First-principles data

Calculations on Sc6MgSiO12 in R-3 with r2SCAN meta-GGA yield a density of 3.85 g/cm^3, a ΔE vs. competing phases of 42 meV atom⁻¹ and a crystal binding energy relative to isolated atoms of 6.85 eV/atom. With perturbation theory (r2SCAN), we obtain for AlGaO3 in R-3 (temperature: 300, bands: hse06, carriers: electrons, doping: 19) an ε∞ used in AMSET of 3.5.